Relaxed structures from a DFT study of W substituting for Co at the coincidence interface of Si-terminated CoSi2(111) with two sheets of graphene

They can include metastable forms and reference structures, such as a clean host or a free molecule. Learned potentials proposed many of the starting structures, and made any amorphous part.

A slab (C84Co35Si72W), relaxed in r2SCAN+rVV10 with the first 69 atoms held:
192
Lattice="5.6295 9.7506 0 -11.259 0 0 0 0 30.24" pbc="T T F"
C -9.938 0.454 9.83
C -2.432 0.453 9.834
C -4.844 0.918 9.834
C -1.091 0.918 9.83
C -7.257 1.382 9.833
C -3.504 1.382 9.837
C -9.669 1.847 9.827
C -5.916 1.847 9.832
C -8.33 2.31 9.832
C -0.823 2.311 9.827
C -3.235 2.775 9.834
C 0.517 2.775 9.83
C -5.648 3.239 9.827
C -1.894 3.239 9.832
C -8.061 3.704 9.834
C -4.308 3.704 9.83
C -6.72 4.168 9.83
C 0.786 4.169 9.834
C -1.627 4.632 9.833
C 2.126 4.632 9.837
C -4.04 5.097 9.827
C -0.287 5.098 9.832
C -6.452 5.561 9.827
C -2.7 5.56 9.832
C -5.112 6.025 9.83
C 2.394 6.025 9.834
C -0.019 6.489 9.827
C 3.735 6.489 9.832
C -2.432 6.954 9.834
C 1.321 6.954 9.83
C -4.844 7.419 9.834
C -1.091 7.419 9.83
C -3.504 7.883 9.837
C 4.002 7.883 9.833
C -5.916 8.348 9.832
C 1.59 8.347 9.827
C -0.823 8.812 9.827
C 2.929 8.811 9.832
C -3.236 9.276 9.834
C 0.517 9.275 9.83
C -1.895 9.74 9.832
C 5.611 9.74 9.827
Si -9.134 0.296 13.237
Si -5.378 0.299 13.237
Si -1.629 0.3 13.237
Si -3.504 3.547 13.237
Si 0.252 3.55 13.237
Si -7.258 3.551 13.237
Si -5.378 6.8 13.237
Si -1.629 6.801 13.237
Si 2.125 6.797 13.237
Co -9.133 2.464 13.892
Co -5.382 2.466 13.892
Co -1.626 2.467 13.892
Co -7.255 5.717 13.892
Co -3.503 5.714 13.892
Co 0.248 5.716 13.892
Co -5.382 8.966 13.892
Co -1.626 8.968 13.892
Co 2.126 8.964 13.892
Si -7.257 1.382 14.658
Si -3.504 1.382 14.655
Si 0.249 1.382 14.657
Si -5.38 4.632 14.657
Si -1.627 4.632 14.658
Si 2.126 4.632 14.655
Si -3.504 7.883 14.655
Si 0.249 7.883 14.657
Si 4.002 7.883 14.658
C -3.797 0.009 6.458
C -0.044 0.009 6.458
C -6.21 0.474 6.458
C -2.457 0.474 6.458
C -8.622 0.938 6.458
C -4.869 0.938 6.458
C -7.282 1.402 6.458
C 0.224 1.402 6.458
C -9.695 1.867 6.458
C -2.188 1.867 6.458
C -4.601 2.331 6.458
C -0.848 2.331 6.458
C -7.014 2.795 6.458
C -3.261 2.795 6.458
C -5.674 3.26 6.458
C 1.833 3.26 6.458
C -8.086 3.724 6.458
C -0.58 3.724 6.458
C -2.993 4.188 6.458
C 0.76 4.188 6.458
C -5.405 4.652 6.458
C -1.652 4.652 6.458
C -7.818 5.117 6.458
C -4.065 5.117 6.458
C -6.478 5.581 6.458
C 1.028 5.581 6.458
C -1.384 6.045 6.458
C 2.369 6.045 6.458
C -3.797 6.51 6.458
C -0.044 6.51 6.458
C -6.21 6.974 6.458
C -2.457 6.974 6.458
C -4.869 7.438 6.458
C 2.637 7.438 6.458
C 0.224 7.903 6.458
C 3.977 7.903 6.458
C -2.189 8.367 6.458
C 1.564 8.367 6.458
C -4.601 8.831 6.458
C -0.848 8.831 6.458
C -3.261 9.295 6.458
C 4.245 9.296 6.458
Si -9.127 2.465 16.178
Si -5.395 2.473 16.181
Si -1.626 2.469 16.175
Si -7.255 5.711 16.177
Si -3.505 5.721 16.181
Si 0.248 5.714 16.177
Si -5.373 8.961 16.176
Si -1.634 8.963 16.182
Si 2.122 8.96 16.174
Co -3.517 1.387 16.939
Co 0.262 1.384 16.942
Co 4.006 7.871 16.943
Co -7.267 1.373 16.969
Co -5.378 4.644 16.967
Co -1.625 4.63 16.959
Co 2.124 4.633 16.951
Co -3.509 7.884 16.971
Co 0.25 7.879 16.957
Si -1.625 0.298 17.606
Si -9.142 0.295 17.741
Si -5.387 0.295 17.698
Si -7.256 3.547 17.678
Si 0.254 3.545 17.696
Si -3.506 3.552 17.699
Si -5.384 6.804 17.741
Si -1.63 6.799 17.685
Si 2.13 6.795 17.695
Si -3.565 1.403 19.224
Si 0.242 1.369 19.238
Si 2.143 4.607 19.249
Si 3.999 7.873 19.239
Si -7.285 1.34 19.274
Si -1.621 4.626 19.254
Si -5.371 4.655 19.272
Si -3.522 7.878 19.278
Si 0.245 7.858 19.253
Co -1.687 0.318 19.863
Co -5.4 0.269 20.012
Co -7.233 3.52 19.966
Co 0.267 3.531 20.004
Co -3.501 3.558 20.012
Co -1.636 6.79 19.983
Co 2.138 6.771 20.002
Co -9.187 0.279 20.076
Co -5.401 6.833 20.076
Si -1.619 2.49 20.725
Si 2.096 8.925 20.724
Si -5.357 2.438 20.769
Si -9.111 2.46 20.789
Si -7.252 5.679 20.787
Si -3.512 5.728 20.788
Si 0.237 5.71 20.755
Si -1.655 8.947 20.788
Si -5.461 8.998 20.882
Si -1.819 0.392 22.021
Si -7.159 3.475 22.237
Si -5.333 0.226 22.319
Si -3.431 3.519 22.318
Si 0.299 3.542 22.29
Si 2.142 6.734 22.287
Si -1.624 6.781 22.269
Si -9.183 0.291 22.392
Si -5.412 6.819 22.392
Co 0.232 5.708 23.036
Co -1.508 2.33 23.08
Co -5.314 2.41 23.067
Co -9.012 2.515 23.081
Co -7.255 5.56 23.078
Co -3.477 5.719 23.065
Co -1.633 8.916 23.065
Co 2.287 8.904 23.08
W -5.805 9.194 23.448
Si -7.197 1.333 23.707
Si -3.485 1.354 23.71
Si -5.322 4.582 23.703
Si -1.608 4.555 23.69
Si 2.076 4.645 23.712
Si 0.311 7.88 23.689
Si -3.618 7.932 23.797
Si 0.486 1.707 24.042
Si 3.824 7.489 24.043

A slab (C84Co35Si72W), relaxed in r2SCAN+rVV10 with the first 69 atoms held:
192
Lattice="5.6295 9.7506 0 -11.259 0 0 0 0 30.24" pbc="T T F"
C -9.938 0.454 9.83
C -2.432 0.453 9.834
C -4.844 0.918 9.834
C -1.091 0.918 9.83
C -7.257 1.382 9.833
C -3.504 1.382 9.837
C -9.669 1.847 9.827
C -5.916 1.847 9.832
C -8.33 2.31 9.832
C -0.823 2.311 9.827
C -3.235 2.775 9.834
C 0.517 2.775 9.83
C -5.648 3.239 9.827
C -1.894 3.239 9.832
C -8.061 3.704 9.834
C -4.308 3.704 9.83
C -6.72 4.168 9.83
C 0.786 4.169 9.834
C -1.627 4.632 9.833
C 2.126 4.632 9.837
C -4.04 5.097 9.827
C -0.287 5.098 9.832
C -6.452 5.561 9.827
C -2.7 5.56 9.832
C -5.112 6.025 9.83
C 2.394 6.025 9.834
C -0.019 6.489 9.827
C 3.735 6.489 9.832
C -2.432 6.954 9.834
C 1.321 6.954 9.83
C -4.844 7.419 9.834
C -1.091 7.419 9.83
C -3.504 7.883 9.837
C 4.002 7.883 9.833
C -5.916 8.348 9.832
C 1.59 8.347 9.827
C -0.823 8.812 9.827
C 2.929 8.811 9.832
C -3.236 9.276 9.834
C 0.517 9.275 9.83
C -1.895 9.74 9.832
C 5.611 9.74 9.827
Si -9.134 0.296 13.237
Si -5.378 0.299 13.237
Si -1.629 0.3 13.237
Si -3.504 3.547 13.237
Si 0.252 3.55 13.237
Si -7.258 3.551 13.237
Si -5.378 6.8 13.237
Si -1.629 6.801 13.237
Si 2.125 6.797 13.237
Co -9.133 2.464 13.892
Co -5.382 2.466 13.892
Co -1.626 2.467 13.892
Co -7.255 5.717 13.892
Co -3.503 5.714 13.892
Co 0.248 5.716 13.892
Co -5.382 8.966 13.892
Co -1.626 8.968 13.892
Co 2.126 8.964 13.892
Si -7.257 1.382 14.658
Si -3.504 1.382 14.655
Si 0.249 1.382 14.657
Si -5.38 4.632 14.657
Si -1.627 4.632 14.658
Si 2.126 4.632 14.655
Si -3.504 7.883 14.655
Si 0.249 7.883 14.657
Si 4.002 7.883 14.658
C -11.252 0.002 6.46
C -3.746 0.002 6.46
C -6.159 0.466 6.46
C -2.406 0.466 6.46
C -8.572 0.931 6.46
C -4.819 0.93 6.46
C -7.231 1.395 6.46
C 0.275 1.395 6.46
C -9.644 1.859 6.46
C -2.138 1.859 6.46
C -4.551 2.323 6.46
C -0.798 2.323 6.46
C -6.963 2.788 6.46
C -3.21 2.788 6.46
C -9.376 3.252 6.46
C -5.623 3.252 6.46
C -8.036 3.716 6.46
C -0.529 3.716 6.46
C -2.942 4.181 6.46
C 0.811 4.181 6.46
C -5.355 4.645 6.46
C -1.602 4.645 6.46
C -7.767 5.109 6.46
C -4.014 5.109 6.46
C -6.427 5.574 6.46
C 1.079 5.574 6.46
C -1.334 6.038 6.46
C 2.419 6.038 6.46
C -3.746 6.502 6.46
C 0.007 6.502 6.46
C -6.159 6.967 6.46
C -2.406 6.966 6.46
C -4.819 7.431 6.46
C 2.687 7.431 6.46
C 0.275 7.895 6.46
C 4.028 7.895 6.46
C -2.138 8.359 6.46
C 1.615 8.359 6.46
C -4.551 8.824 6.46
C -0.798 8.824 6.46
C -3.21 9.288 6.46
C 4.296 9.288 6.46
Si -9.136 2.467 16.179
Si -5.383 2.466 16.181
Si -1.622 2.472 16.179
Si -7.258 5.718 16.178
Si -3.503 5.717 16.174
Si 0.253 5.715 16.178
Si -5.385 8.97 16.168
Si -1.627 8.966 16.173
Si 2.124 8.959 16.179
Co -3.507 7.886 16.942
Co -7.262 1.379 16.965
Co -3.499 1.379 16.953
Co 0.25 1.381 16.963
Co -5.38 4.637 16.962
Co -1.625 4.643 16.966
Co 2.128 4.633 16.958
Co 0.241 7.879 16.966
Co 4.005 7.884 16.963
Si -9.133 0.318 17.729
Si -5.376 0.3 17.689
Si -1.631 0.301 17.708
Si -7.256 3.549 17.705
Si -3.501 3.545 17.689
Si 0.251 3.551 17.704
Si -5.397 6.787 17.725
Si -1.618 6.795 17.739
Si 2.125 6.798 17.704
Si -3.516 7.882 19.128
Si -3.484 1.365 19.248
Si 0.273 1.399 19.246
Si 3.993 7.843 19.246
Si -7.261 1.395 19.259
Si -5.397 4.619 19.255
Si -1.61 4.64 19.26
Si 2.129 4.625 19.257
Si 0.246 7.855 19.26
Co -5.355 0.298 19.987
Co -1.627 0.292 20.023
Co -7.262 3.546 20.02
Co -3.494 3.517 19.988
Co 0.254 3.553 20.017
Co 2.118 6.784 20.017
Co -9.121 0.298 20.057
Co -5.379 6.776 20.051
Co -1.663 6.813 20.085
Si -5.485 9.015 20.693
Si -9.127 2.474 20.795
Si -5.378 2.458 20.77
Si -1.621 2.464 20.777
Si -3.519 5.55 20.796
Si -7.267 5.698 20.794
Si 0.257 5.705 20.787
Si 2.124 8.952 20.776
Si -1.494 9.05 20.798
W -3.538 7.898 21.621
Si -5.35 0.283 22.325
Si -1.56 0.252 22.347
Si -7.261 3.547 22.325
Si -3.479 3.522 22.324
Si 0.272 3.545 22.31
Si 2.134 6.773 22.31
Si -5.467 6.702 22.441
Si -1.478 6.708 22.393
Si -9.095 0.411 22.451
Co -1.615 2.411 23.07
Co -9.119 2.456 23.126
Co -5.364 2.451 23.051
Co -7.247 5.7 23.125
Co 0.299 5.68 23.105
Co 2.171 8.973 23.07
Co -3.475 5.684 23.16
Co -1.587 8.947 23.163
Si -3.514 1.381 23.699
Si -7.174 1.398 23.755
Si 0.24 1.492 23.77
Si -5.359 4.546 23.753
Si -1.595 4.553 23.754
Si 2.158 4.608 23.793
Si 3.9 7.83 23.763
Si 0.331 7.884 23.757
Si -2.99 7.581 24.239

A slab (C84Co36Si72), relaxed in r2SCAN+rVV10 with the first 69 atoms held:
192
Lattice="5.6295 9.7506 0 -11.259 0 0 0 0 30.24" pbc="T T F"
C -9.938 0.454 9.83
C -2.432 0.453 9.834
C -4.844 0.918 9.834
C -1.091 0.918 9.83
C -7.257 1.382 9.833
C -3.504 1.382 9.837
C -9.669 1.847 9.827
C -5.916 1.847 9.832
C -8.33 2.31 9.832
C -0.823 2.311 9.827
C -3.235 2.775 9.834
C 0.517 2.775 9.83
C -5.648 3.239 9.827
C -1.894 3.239 9.832
C -8.061 3.704 9.834
C -4.308 3.704 9.83
C -6.72 4.168 9.83
C 0.786 4.169 9.834
C -1.627 4.632 9.833
C 2.126 4.632 9.837
C -4.04 5.097 9.827
C -0.287 5.098 9.832
C -6.452 5.561 9.827
C -2.7 5.56 9.832
C -5.112 6.025 9.83
C 2.394 6.025 9.834
C -0.019 6.489 9.827
C 3.735 6.489 9.832
C -2.432 6.954 9.834
C 1.321 6.954 9.83
C -4.844 7.419 9.834
C -1.091 7.419 9.83
C -3.504 7.883 9.837
C 4.002 7.883 9.833
C -5.916 8.348 9.832
C 1.59 8.347 9.827
C -0.823 8.812 9.827
C 2.929 8.811 9.832
C -3.236 9.276 9.834
C 0.517 9.275 9.83
C -1.895 9.74 9.832
C 5.611 9.74 9.827
Si -9.134 0.296 13.237
Si -5.378 0.299 13.237
Si -1.629 0.3 13.237
Si -3.504 3.547 13.237
Si 0.252 3.55 13.237
Si -7.258 3.551 13.237
Si -5.378 6.8 13.237
Si -1.629 6.801 13.237
Si 2.125 6.797 13.237
Co -9.133 2.464 13.892
Co -5.382 2.466 13.892
Co -1.626 2.467 13.892
Co -7.255 5.717 13.892
Co -3.503 5.714 13.892
Co 0.248 5.716 13.892
Co -5.382 8.966 13.892
Co -1.626 8.968 13.892
Co 2.126 8.964 13.892
Si -7.257 1.382 14.658
Si -3.504 1.382 14.655
Si 0.249 1.382 14.657
Si -5.38 4.632 14.657
Si -1.627 4.632 14.658
Si 2.126 4.632 14.655
Si -3.504 7.883 14.655
Si 0.249 7.883 14.657
Si 4.002 7.883 14.658
C -6.258 0.387 6.459
C -2.505 0.387 6.46
C -8.67 0.852 6.459
C -4.918 0.852 6.46
C -7.33 1.316 6.459
C 0.176 1.316 6.459
C -9.743 1.78 6.459
C -2.237 1.78 6.46
C -4.649 2.245 6.459
C -0.896 2.244 6.459
C -7.062 2.709 6.459
C -3.309 2.709 6.46
C -5.722 3.173 6.459
C 1.784 3.173 6.459
C -8.134 3.638 6.459
C -0.628 3.638 6.459
C -3.041 4.102 6.46
C 0.712 4.102 6.46
C -5.454 4.566 6.459
C -1.701 4.566 6.46
C -7.866 5.031 6.459
C -4.113 5.03 6.459
C -6.526 5.495 6.459
C 0.98 5.495 6.459
C -1.433 5.959 6.459
C 2.32 5.959 6.46
C -3.845 6.423 6.459
C -0.092 6.423 6.459
C -6.258 6.888 6.459
C -2.505 6.888 6.46
C -4.918 7.352 6.459
C 2.589 7.352 6.459
C 0.176 7.816 6.459
C 3.929 7.816 6.46
C -2.237 8.281 6.459
C 1.516 8.281 6.459
C -4.649 8.745 6.459
C -0.897 8.745 6.459
C -3.309 9.209 6.46
C 4.197 9.209 6.459
C 1.784 9.674 6.459
C 5.537 9.674 6.459
Si -9.138 2.464 16.175
Si -5.385 2.466 16.182
Si -1.62 2.467 16.179
Si -7.258 5.718 16.174
Si -3.505 5.714 16.177
Si 0.25 5.715 16.174
Si -5.386 8.968 16.175
Si -1.628 8.965 16.177
Si 2.127 8.956 16.179
Co -3.506 7.882 16.928
Co -7.268 1.378 16.967
Co -3.497 1.377 16.952
Co 0.253 1.38 16.965
Co -5.384 4.641 16.965
Co -1.624 4.639 16.962
Co 2.127 4.632 16.957
Co 0.242 7.877 16.962
Co 4.006 7.879 16.965
Si -9.137 0.301 17.719
Si -5.38 0.298 17.682
Si -1.627 0.297 17.715
Si -7.258 3.548 17.692
Si -3.503 3.547 17.682
Si 0.253 3.55 17.692
Si -5.386 6.798 17.719
Si -1.627 6.797 17.711
Si 2.125 6.796 17.691
Si -3.482 1.358 19.248
Si 0.255 1.38 19.25
Si -3.514 7.877 19.15
Si -7.277 1.374 19.264
Si -5.393 4.637 19.263
Si -1.626 4.634 19.257
Si 2.118 4.625 19.251
Si 0.238 7.864 19.257
Si 3.997 7.86 19.251
Co -5.362 0.301 19.976
Co -1.624 0.285 20.035
Co -7.27 3.545 19.995
Co -3.507 3.514 19.975
Co 0.246 3.544 20
Co 2.117 6.786 19.999
Co -9.152 0.236 20.062
Co -5.344 6.828 20.062
Co -1.691 6.824 20.051
Si -3.512 5.609 20.743
Si -5.445 8.991 20.737
Si -1.55 9.008 20.742
Si -9.135 2.455 20.77
Si -5.387 2.458 20.753
Si -1.637 2.463 20.768
Si -7.259 5.705 20.768
Si 0.237 5.711 20.765
Si 2.112 8.957 20.768
Co -3.564 7.905 21.561
Si -5.387 0.28 22.293
Si -1.575 0.256 22.341
Si -3.502 3.545 22.292
Si 0.25 3.544 22.297
Si -7.281 3.551 22.296
Si -1.55 6.743 22.343
Si 2.119 6.783 22.297
Si -9.156 0.341 22.352
Si -5.439 6.78 22.354
Co -5.386 2.456 23.037
Co -3.524 5.764 23.022
Co -1.691 8.942 23.022
Co -9.14 2.432 23.083
Co -1.644 2.428 23.06
Co -7.244 5.719 23.08
Co 0.275 5.688 23.06
Co 2.137 8.979 23.059
Si -7.216 1.379 23.683
Si -3.541 1.39 23.671
Si 0.223 1.462 23.728
Si -5.368 4.58 23.682
Si -1.64 4.605 23.693
Si 2.146 4.607 23.735
Si 3.914 7.849 23.724
Si 0.255 7.888 23.694
Si -3.265 7.732 24.019

A slab (C84Co35Si72W), relaxed in r2SCAN+rVV10 with the first 69 atoms held:
192
Lattice="5.6295 9.7506 0 -11.259 0 0 0 0 30.24" pbc="T T F"
C -9.938 0.454 9.83
C -2.432 0.453 9.834
C -4.844 0.918 9.834
C -1.091 0.918 9.83
C -7.257 1.382 9.833
C -3.504 1.382 9.837
C -9.669 1.847 9.827
C -5.916 1.847 9.832
C -8.33 2.31 9.832
C -0.823 2.311 9.827
C -3.235 2.775 9.834
C 0.517 2.775 9.83
C -5.648 3.239 9.827
C -1.894 3.239 9.832
C -8.061 3.704 9.834
C -4.308 3.704 9.83
C -6.72 4.168 9.83
C 0.786 4.169 9.834
C -1.627 4.632 9.833
C 2.126 4.632 9.837
C -4.04 5.097 9.827
C -0.287 5.098 9.832
C -6.452 5.561 9.827
C -2.7 5.56 9.832
C -5.112 6.025 9.83
C 2.394 6.025 9.834
C -0.019 6.489 9.827
C 3.735 6.489 9.832
C -2.432 6.954 9.834
C 1.321 6.954 9.83
C -4.844 7.419 9.834
C -1.091 7.419 9.83
C -3.504 7.883 9.837
C 4.002 7.883 9.833
C -5.916 8.348 9.832
C 1.59 8.347 9.827
C -0.823 8.812 9.827
C 2.929 8.811 9.832
C -3.236 9.276 9.834
C 0.517 9.275 9.83
C -1.895 9.74 9.832
C 5.611 9.74 9.827
Si -9.134 0.296 13.237
Si -5.378 0.299 13.237
Si -1.629 0.3 13.237
Si -3.504 3.547 13.237
Si 0.252 3.55 13.237
Si -7.258 3.551 13.237
Si -5.378 6.8 13.237
Si -1.629 6.801 13.237
Si 2.125 6.797 13.237
Co -9.133 2.464 13.892
Co -5.382 2.466 13.892
Co -1.626 2.467 13.892
Co -7.255 5.717 13.892
Co -3.503 5.714 13.892
Co 0.248 5.716 13.892
Co -5.382 8.966 13.892
Co -1.626 8.968 13.892
Co 2.126 8.964 13.892
Si -7.257 1.382 14.658
Si -3.504 1.382 14.655
Si 0.249 1.382 14.657
Si -5.38 4.632 14.657
Si -1.627 4.632 14.658
Si 2.126 4.632 14.655
Si -3.504 7.883 14.655
Si 0.249 7.883 14.657
Si 4.002 7.883 14.658
C -3.751 0.008 6.459
C 0.002 0.008 6.459
C -6.164 0.472 6.459
C -2.411 0.472 6.459
C -8.576 0.937 6.459
C -4.823 0.937 6.459
C -7.236 1.401 6.459
C 0.27 1.401 6.459
C -9.649 1.865 6.459
C -2.143 1.865 6.459
C -4.555 2.33 6.459
C -0.802 2.329 6.459
C -6.968 2.794 6.459
C -3.215 2.794 6.459
C -5.628 3.258 6.459
C 1.879 3.258 6.459
C -8.04 3.722 6.459
C -0.534 3.722 6.459
C -2.947 4.187 6.459
C 0.806 4.187 6.459
C -5.359 4.651 6.459
C -1.606 4.651 6.459
C -7.772 5.115 6.459
C -4.019 5.115 6.459
C -6.432 5.58 6.459
C 1.074 5.58 6.459
C -1.338 6.044 6.459
C 2.415 6.044 6.459
C -3.751 6.508 6.459
C 0.002 6.508 6.459
C -6.164 6.973 6.459
C -2.411 6.973 6.459
C -4.823 7.437 6.459
C 2.683 7.437 6.459
C 0.27 7.901 6.459
C 4.023 7.901 6.459
C -2.143 8.366 6.459
C 1.61 8.365 6.459
C -4.555 8.83 6.459
C -0.802 8.83 6.459
C -3.215 9.294 6.459
C 4.291 9.294 6.459
Si -5.388 2.448 16.183
Si -9.13 2.46 16.181
Si -1.624 2.461 16.181
Si -7.263 5.712 16.175
Si -3.5 5.715 16.175
Si 0.249 5.718 16.179
Si -5.379 8.974 16.175
Si -1.623 8.971 16.181
Si 2.116 8.969 16.178
Co -5.384 4.618 16.941
Co -3.498 7.891 16.944
Co 3.992 7.887 16.935
Co -7.266 1.373 16.979
Co -3.505 1.379 16.959
Co 0.257 1.38 16.962
Co -1.626 4.635 16.958
Co 2.126 4.633 16.956
Co 0.249 7.882 16.962
Si -5.383 6.8 17.614
Si -9.137 0.291 17.745
Si -5.381 0.299 17.715
Si -1.627 0.297 17.695
Si -7.261 3.541 17.699
Si -3.504 3.546 17.695
Si 0.25 3.548 17.686
Si -1.629 6.804 17.699
Si 2.125 6.801 17.701
Si -5.394 4.572 19.229
Si -3.516 7.874 19.241
Si 3.999 7.891 19.229
Si -7.282 1.346 19.29
Si -3.501 1.385 19.261
Si 0.253 1.379 19.262
Si -1.63 4.637 19.251
Si 2.118 4.632 19.253
Si 0.248 7.886 19.261
Co -5.394 6.742 19.875
Co -5.366 0.29 20.029
Co -1.616 0.299 19.998
Co -7.278 3.526 20.011
Co -3.509 3.549 20.005
Co 0.25 3.55 19.988
Co -1.635 6.813 20.006
Co 2.131 6.811 20.012
Co -9.179 0.251 20.083
Si -7.287 5.686 20.738
Si -3.491 5.715 20.742
Si -9.154 2.443 20.783
Si -5.388 2.463 20.784
Si -1.623 2.48 20.759
Si 0.238 5.715 20.751
Si -5.425 8.891 20.841
Si -1.625 8.972 20.801
Si 2.148 8.97 20.802
Si -5.401 6.627 22.048
Si -5.312 0.304 22.332
Si -1.62 0.41 22.263
Si -7.279 3.582 22.323
Si -3.509 3.616 22.305
Si 0.243 3.57 22.28
Si -1.643 6.838 22.307
Si 2.112 6.811 22.283
Si -9.216 0.23 22.392
Co -1.629 2.548 23.049
Co 0.232 5.734 23.027
Co -9.164 2.454 23.055
Co -5.384 2.48 23.071
Co -7.218 5.813 23.099
Co -3.591 5.845 23.093
Co -1.569 9.012 23.086
Co 2.259 8.977 23.137
W -5.684 8.565 23.417
Si -7.263 1.414 23.695
Si -3.504 1.45 23.715
Si -5.384 4.588 23.723
Si -1.691 4.711 23.708
Si 2.129 4.651 23.685
Si 0.294 7.9 23.69
Si 0.219 1.345 23.786
Si -3.315 7.988 23.942
Si 3.478 7.572 24.343
